First-principles data

Compound & Space group & Method & Remark & Result \\
\hline
YbFe₄Al₈ & I4/mmm, No. 139 & r2SCAN & metallic, and in good metals electrons carry most of the heat & bulk modulus divided by modulus of rigidity 1.33; vl 6.49 km/s; transverse sound velocity 3.98 km/s; Debye sound velocity vD 4.39 km/s; Debye characteristic temperature 535 K; κ_min 1.3 W m-1 K-1 \\
Zr7Pt3 & P63mc & r2SCAN & - & ⟨V_Bader⟩(Zr) 17.9 Å3; ⟨V_Bader⟩(Pt) 30.2 Å3 \\
TaMoFe & P4/nmm, No. 129 & r2SCAN & - & average interband ε₂ between 800 and 2500 nm 53 \\
ZnGaAlF₆ & P312, No. 149 & r2SCAN & - & Zn 3d PDOS per atom integrated over occupied states 10; mean energy of the filled zinc 3d states measured from the valence band edge -4.27 eV; Ga 4s PDOS per atom integrated over occupied states 1.9; mean energy of the filled gallium 4s states measured from the valence band edge -1.18 eV; Ga 4p PDOS per atom integrated over occupied states 0.4; mean energy of the filled gallium 4p states measured from the valence band edge -4.25 eV \\